Simulation summary

We ran DFT (r2SCAN) on monoclinic Cs3GaGe2O7 in C2/c and found that its electron effective mass m* is 0.44 mₑ.
We ran DFT (r2SCAN) on monoclinic Ag2Cr2SiS6 in C2/m and found that its electron effective mass m* is 2.10 mₑ.
We ran r²SCAN+rVV10 on Y4AgBiS8 in R3m and found that its electron effective mass m* is 0.76 mₑ.
We ran DFT (r2SCAN) on monoclinic Sr2ZnAsN in P2_1/m and found that its electron effective mass m* is 0.82 mₑ.
When orthorhombic Ca2Bi2O7 in Imma is calculated with DFT (r2SCAN), the electron effective mass m* is 0.31 mₑ.
When tetragonal Li5SbS in P4/mmm is calculated with DFT (r2SCAN), the electron effective mass m* is 0.46 mₑ.
We ran r²SCAN+rVV10 on monoclinic C14H16B2F4N4 in P2_1/c and found that its electron effective mass m* is 2.60 mₑ.
We ran DFT (r2SCAN) on orthorhombic La2O2(CO3) (lanthanum oxycarbonate) in Cmcm and found that its electron effective mass m* is 1.50 mₑ.
We ran r²SCAN+rVV10 on orthorhombic BaTm2Se4 in Pnma and found that its electron effective mass m* is 0.45 mₑ.
We ran r²SCAN+rVV10 on monoclinic C14H18Cl2N2PdS2 in P2_1/c and found that its electron effective mass m* is 12.00 mₑ.
When rhombohedral CuNO3 (copper(I) nitrate) in R-3c is calculated with DFT (r2SCAN), the electron effective mass m* is 2.10 mₑ.
When tetragonal Rb2GaF5 in P4/mmm is calculated with DFT (r2SCAN), the electron effective mass m* is 0.58 mₑ.
We ran r²SCAN+rVV10 on monoclinic C8H5ClN2O in P2_1/c and found that its electron effective mass m* is 3.40 mₑ.
We ran r²SCAN+rVV10 on triclinic RbCuScBr6 in P1 and found that its electron effective mass m* is 29.00 mₑ.
When orthorhombic BaAg2GeSe2S2 in Fmm2 is calculated with r²SCAN+rVV10, the electron effective mass m* is 0.20 mₑ.
We ran r²SCAN+U on triclinic Na3LiMo2O6 in P-1 and found that its electron effective mass m* is 3.90 mₑ.
We ran r²SCAN+U on TiP3O9 in Cc and found that its electron effective mass m* is 14.00 mₑ.
We ran r²SCAN+rVV10 on cubic Tl5AsBr8 in F-43m and found that its electron effective mass m* is 4.60 mₑ.
We ran DFT (r2SCAN) on rhombohedral Li4TbY3S8 in R-3m and found that its electron effective mass m* is 0.49 mₑ.
We ran DFT (r2SCAN) on trigonal Rb3SrPb2F9 in P-3m1 and found that its electron effective mass m* is 0.97 mₑ.
When PtIn6Ge2O9 in Fm-3m is calculated with DFT (r2SCAN), the electron effective mass m* is 0.24 mₑ.
We ran r²SCAN+U on trigonal BaCoV2O8 in P-3 and found that its electron effective mass m* is 14.00 mₑ.
When KCeZnSe3 in Cmcm is calculated with r²SCAN+rVV10, the electron effective mass m* is 15.00 mₑ.
When orthorhombic NpTeI in Pmmn is calculated with r²SCAN+rVV10, the electron effective mass m* is 3.50 mₑ.